{"formula": "HfO₂(1̄11) (monoclinic, hydroxylated, 2.3 terminal OH nm⁻² + 2.3 bridging OH nm⁻²)", "case": "surface O atom (bonded to 2 H and Hf; 0.5 Å above the adsorbate-free surface's top heavy atom) beside intact adsorbed CoCp(CO)2, coverage 0.76 per nm²", "xc": "r²SCAN ΔSCF on r²SCAN+rVV10 geometries", "remark": "its lab check passed, but had no case like this; a bond of the surface opens; less sure, as electrons probably drifted into a level that the hole pulls down", "EB(O 1s) (adsorbate-free surface E_vac = 0, calibrated to one experimental line) [eV]": 539.80, "O 1s CLS relative to the substrate component [eV]": 4.59, "final-state (screening) contribution to the O 1s binding energy shift from the substrate line [eV]": 2.15}